[r2SCAN] NaLiMg2F6 [R3]: density ρ = 2.98 g/cm^3, E_hull (compound itself excluded from the hull) = 29 meV/atom, E_coh = 4.65 eV per atom
[r2SCAN+U+rVV10] Ga(OH)3 [Cc, No. 9]: density ρ = 4.05 g/cm^3 [lab value: Ga(OH)3 (söhngeite): density 3.84 g/cm³]
[r2SCAN] Sr2ZrGeO6 [R32, No. 155]: density ρ = 5.77 g/cm^3, E_hull (compound itself excluded from the hull) = 42 meV/atom, E_coh = 6.03 eV per atom
[r2SCAN+rVV10] Ta3BN [Pnma, No. 62]: density ρ = 15.17 g/cm^3, E_hull (compound itself excluded from the hull) = 34 meV/atom, E_coh = 8.20 eV per atom, D(EF) = 0.36 per eV per atom
[r2SCAN+rVV10] Na2MgTe2 [Ibam, No. 72]: density ρ = 3.54 g/cm^3, E_hull (compound itself excluded from the hull) = 15 meV/atom, E_coh = 2.89 eV per atom
[r2SCAN+rVV10] CaNi2GaO6 [C2]: density ρ = 4.69 g/cm^3, E_hull (compound itself excluded from the hull) = 23 meV/atom, E_coh = 5.00 eV per atom
[r2SCAN] MoB3P5 [P3m1, No. 156]: density ρ = 3.97 g/cm^3, E_hull (compound itself excluded from the hull) = 36 meV/atom, E_coh = 5.04 eV per atom
[r2SCAN] Cr2GaC MAX phase, nonmagnetic calculation: density ρ = 7.09 g/cm^3, E_coh = 4.37 eV per atom, D(EF) = 0.693 per eV per atom [lab value: Cr2GaC (P63/mmc): density 6.81 g/cm³ (theoretical density from lattice parameters)]
[PBE] Pt2OI2 [I4_1/amd, No. 141]: density ρ = 8.90 g/cm^3, E_hull (compound itself excluded from the hull) = 242 meV/atom, E_coh = 3.38 eV per atom, D(EF) = 0.32 per eV per atom
[r2SCAN] SrYb4Si5O17 [P2_1/m, No. 11]: density ρ = 5.70 g/cm^3, E_hull (compound itself excluded from the hull) = 1 meV/atom, E_coh = 6.31 eV per atom
[r2SCAN] CsPd6S3 [Cmmm, No. 65]: density ρ = 6.61 g/cm^3, E_hull (compound itself excluded from the hull) = 81 meV/atom, E_coh = 3.85 eV per atom, D(EF) = 0.78 per eV per atom
[PBE] Cs10Pd3Pt2 [Immm]: density ρ = 4.56 g/cm^3, E_hull (compound itself excluded from the hull) = 36 meV/atom, E_coh = 1.94 eV per atom
[r2SCAN] NaPF6 [P4_2/mcm, No. 132]: density ρ = 3.02 g/cm^3, E_hull (compound itself excluded from the hull) = 24 meV/atom, E_coh = 4.15 eV per atom [lab value: NaPF6 (Fm-3m): density 2.369 g/cm³ (298 K)]
[r2SCAN] KBeSb [P-6m2]: density ρ = 3.38 g/cm^3
[r2SCAN] Li2CdGe [F-43m, No. 216]: density ρ = 4.95 g/cm^3, E_hull (compound itself excluded from the hull) = 8 meV/atom, E_coh = 2.35 eV per atom
[r2SCAN] WMoB2 [Amm2, No. 38]: density ρ = 12.13 g/cm^3, E_hull (compound itself excluded from the hull) = 13 meV/atom, E_coh = 6.94 eV per atom, D(EF) = 0.40 per eV per atom